mBEEF gives a Cd(Ag) center in intermetallic CaPt4Ag [No. 216] (1 in 8) (remark: doubtful) a D(E) averaged from about 0.4 eV below to about 0.4 eV above EF of 0.505 states/eV per atom.
HISS predicts that a Cu(Pd) center (11-fold site) in palladium phosphide (Pd2P) [No. 157] (1 in 18) has a D(E) averaged from about 0.4 eV below to about 0.4 eV above EF of 0.332 states/eV per atom.
optB88-vdW predicts that a Pb(Sb) center in Cu3SbS4 [No. 31] (1 in 4) has a D(E) averaged from about 0.4 eV below to about 0.4 eV above EF of 0.350 states/eV per atom.
GGA-PBEsol predicts that a neutral V(Ga) center (12-fold site) in intermetallic IrGa2 [No. 189] (27-atom cell) has a D(E) averaged from about 0.4 eV below to about 0.4 eV above EF of 0.335 states/eV per atom.
HSEsol gives a neutral V(P) center (site 3 of 3) in technetium phosphide (Tc2P3) [No. 12] (30-atom cell) a D(E) averaged from about 0.4 eV below to about 0.4 eV above EF of 0.284 states/eV per atom.
HSE12 gives a Zn(Cu) center (next to 2 Cu and 10 Pt) in intermetallic Pt2Cu [No. 12] (8.33% Zn) a D(E) averaged from about 0.4 eV below to about 0.4 eV above EF of 0.472 states/eV per atom.
GAM predicts that a W(Pd) center in C11b Ti2Pd (11.1% W) has a D(E) averaged from about 0.4 eV below to about 0.4 eV above EF of 0.952 states/eV per atom.
r2SCAN+SOC gives Hf6CuTe2 [P-62m] a D(E) averaged from about 0.4 eV below to about 0.4 eV above EF of 0.525 states/eV per atom.
HSE predicts that a neutral V(Ta) center in intermetallic ScTaRuIr [No. 216] (32-atom cell) has a D(E) averaged from about 0.4 eV below to about 0.4 eV above EF of 0.470 states/eV per atom.
r²SCAN gives a Cu(Mg) center in spinel Mg2VO4 (1 in 8) a D(E) averaged from about 0.4 eV below to about 0.4 eV above EF of 0.289 states/eV per atom, a spin polarization around the Fermi energy of 99.89 %, a net spin magnetic moment per cell of 3 Bohr magnetons and a largest local spin magnetic moment μ_spin of 0.925 Bohr magnetons.
GGA-PBEsol predicts that a Ru(Os) center in CsCl-type osmium monosilicide (1 in 16) has a D(E) averaged from about 0.4 eV below to about 0.4 eV above EF of 0.155 states/eV per atom.
r²SCAN predicts that a neutral Sc(Zr) center (next to 12 Zn and 4 Zr) in intermetallic ScZr3Zn8 [No. 156] (36-atom cell) has a D(E) averaged from about 0.4 eV below to about 0.4 eV above EF of 0.870 states/eV per atom.